## Na2AlH5 (P4/mmm), +2.4% biaxial strain in the (110) plane
DFT-HSE06 results
(110) out-of-plane strain: -2.317 %

## SnCd2S2Se (I4mm), -0.75% biaxial strain in the (110) plane
DFT-r2SCAN results
(110) out-of-plane strain: 0.451 %